Formula & Space group & System & Functional & Remark & Result \\
\hline
ordered ZrS$_{1.5}$Te$_{0.5}$ & P3m1, No. 156 & - & r2SCAN+rVV10 & - & density of states N(E) averaged over approximately E$_F$ ± 0.2 eV 0.410 states/eV per atom \\
CrV$_4$N$_5$ & I4/m, No. 87 & - & DFT-PBEsol & - & density of states N(E) averaged over approximately E$_F$ ± 0.2 eV 0.752 states/eV per atom; spin polarization ratio near the Fermi energy -15.10 %; largest atomic spin magnetic moment 1.800 μB \\
InAgO$_2$ & Pmc2$_1$, No. 26 & on the lattice of AgBiO2 & DFT-PBE & - & density of states N(E) averaged over approximately E$_F$ ± 0.2 eV 0.348 states/eV per atom \\
Sn$_2$CGe & R3m, No. 160 & - & DFT-PBE & - & density of states N(E) averaged over approximately E$_F$ ± 0.2 eV 0.190 states/eV per atom; average band velocity magnitude at E$_F$ 4.487 10⁵ m/s \\
AlIn$_3$Sb$_2$Bi$_2$ & Fmm2, No. 42 & +2% uniaxial strain along [010] & DFT-PBEsol & - & density of states N(E) averaged over approximately E$_F$ ± 0.2 eV 0.322 states/eV per atom \\
ordered Hf$_{0.6}$Zr$_{0.4}$N & R-3m, No. 166 & -1.5% uniaxial strain along [010] & DFT (LDA) & - & density of states N(E) averaged over approximately E$_F$ ± 0.2 eV 0.293 states/eV per atom; elastic strain energy 3.288 meV atom⁻¹; uniaxial stress (tension positive) -6.027 GPa \\
VAsCl & P3m1, No. 156 & - & DFT (LDA) & - & density of states N(E) averaged over approximately E$_F$ ± 0.2 eV 0.714 states/eV per atom; largest atomic spin magnetic moment 0.001 μB \\
Sc2FeAl3 & R-3m & - & LDA (VWN) & - & density of states N(E) averaged over approximately E$_F$ ± 0.2 eV 0.958 states/eV per atom; spin polarization ratio near the Fermi energy -15.86 %; largest atomic spin magnetic moment 1.550 μB \\
Au2Na & Fd-3m & - & DFT-PBEsol & - & density of states N(E) averaged over approximately E$_F$ ± 0.2 eV 0.227 states/eV per atom; polycrystalline shear modulus in the Voigt-Reuss-Hill approximation 31.53 GPa; E$_{Hill}$ 84.46 GPa; stiffness matrix element C11 118.1 GPa; stiffness matrix element C12 72.48 GPa; stiffness matrix element C44 39.15 GPa \\
W$_2$HfN$_3$ & I4/mmm, No. 139 & - & DFT-PBEsol & doubtful & density of states N(E) averaged over approximately E$_F$ ± 0.2 eV 0.507 states/eV per atom \\
3R-NbSe$_2$ & R3m, No. 160 & -4.5% biaxial strain in the (0001) plane & AM05 & - & density of states N(E) averaged over approximately E$_F$ ± 0.2 eV 0.843 states/eV per atom; average band velocity magnitude at E$_F$ 2.535 10⁵ m/s \\
Ta$_2$HfCN$_2$ & P-3m1, No. 164 & - & DFT-PBEsol & - & density of states N(E) averaged over approximately E$_F$ ± 0.2 eV 0.346 states/eV per atom \\
Zn$_2$Mg$_6$BN & P4/mmm, No. 123 & - & DFT-r2SCAN & - & density of states N(E) averaged over approximately E$_F$ ± 0.2 eV 0.396 states/eV per atom \\
V$_2$Ti$_2$CN & I-4m2, No. 119 & - & DFT-PBE & - & density of states N(E) averaged over approximately E$_F$ ± 0.2 eV 0.603 states/eV per atom \\
ScRuLa$_2$O$_6$ & I4/m, No. 87 & on the lattice of La2RuAlO6 & DFT-r2SCAN & - & density of states N(E) averaged over approximately E$_F$ ± 0.2 eV 0.408 states/eV per atom; spin polarization ratio near the Fermi energy -99.94 %; largest atomic spin magnetic moment 0.776 μB \\
CoFeP & Amm2, No. 38 & - & TPSS & - & density of states N(E) averaged over approximately E$_F$ ± 0.2 eV 0.396 states/eV per atom; spin polarization ratio near the Fermi energy -62.80 %; largest atomic spin magnetic moment 2.081 μB \\